Computed values

interphase-boundary diffusion of In along coincidence-matched Ru(0001)/Ti-terminated TiN(111) (near-coincidence 16:13 cell, rotated through 13.9°, TiN layer under 0.3% and 0.3% in-plane strain) was studied in DFT (PBEsol) (remark: the same calculation in r2SCAN missed its lab check; an idealized interface), where its migration barrier of the pair of substitutional In and a vacancy on Ru sites (along [2-1-10]) equals 2.56 eV and its migration barrier of the pair of substitutional In and a vacancy on Ru sites (along [01-10]) equals 2.56 eV.